First-principles data

Compound & Symmetry & System & Method & Result \\
\hline
BaCu₂O₂ & I4₁/amd & Zr replacing Cu (ZrCu), 1 out of 12 & r2SCAN & lattice constant c 9.875 Å; mean distance from the doped site to its 2 nearest neighbours 2.036 Å; change in volume per atom 4.344 % \\
PdCr₂Te₄ & I4₁/amd & Pb replacing Cr (PbCr), 1 out of 8 & PBEsol & lattice constant c 11.08 Å; mean distance from the doped site to its 6 nearest neighbours 3.038 Å; change in volume per atom 2.659 % \\